Simulation summary

According to r2SCAN ΔSCF on r2SCAN+rVV10 geometries, a surface Zn atom (bonded to 3 O, and to S of the adsorbate; 1.1 Å below the adsorbate-free surface's top heavy atom) beside reacted EtSH (split into C2H5S (on Zn) and H (on O)) on hydroxylated wurtzite ZnO(0001) with a bridging OH density of 5.6 × 10¹⁴ cm⁻² (adsorbate coverage of 0.92 per nm²) (remark: its lab check passed, but had no case like this; the slab has an unscreened polarization field; other products may be lower) has a ΔBE_final(Zn 2p3/2) vs. substrate peak of -0.12 eV.